{"formula": "HfZrTiTe6", "sg": "P3m1", "xc": "r2SCAN", "remark": "doubtful: it includes the strain energy of another functional's geometry", "E_form [eV atom⁻¹]": -1.0}
{"formula": "ordered In0.5Ga0.5YN2", "sg": "R3m, rhombohedral", "xc": "PBEsol", "lowest Γ-point phonon frequency excluding acoustic modes (imaginary reported as negative) [cm-1]": 42.97}